First-principles data

Within r²SCAN+rVV10, Y₅In₂Bi₂ (No. 64) is found to have a Bi 6s electron count per atom (filled states) of 1.6, a centroid of the occupied Bi 6s PDOS (E_F = 0) of -11.28 eV, a Bi 6p electron count per atom (filled states) of 3.8 and a centroid of the occupied Bi 6p PDOS (E_F = 0) of -2.81 eV.

Rh₂Pt₈Sb (No. 12) was studied in r2SCAN, where its calculated band gap equals 0.00 eV.

Within r2SCAN, Ir₂AgGa₂ (No. 127) is found to have a Fermi-level density of states g(E_F) in the presence of SOC of 0.39 per eV per atom.

Within r2SCAN, ZrTi3As4 (P3m1) is found to have a reflectance (λ = 450 nm) of 43 %, a reflectance (λ = 550 nm) of 45 %, a reflectance (λ = 633 nm) of 48 % and a reflectance (λ = 650 nm) of 48 %.